[DFT (r2SCAN)] CsNb3O8 (space group Cmcm): bulk modulus = 70 GPa
[DFT-PBEsol] Cs3Sc8Th3Se16 (space group P3m1): bulk modulus = 51 GPa
[DFT-PBEsol] Ba2Os2Cu4P5 (space group I4/mmm): bulk modulus = 93 GPa
[DFT-PBEsol] Ac2GaAlO6 (space group Fm-3m): bulk modulus = 193 GPa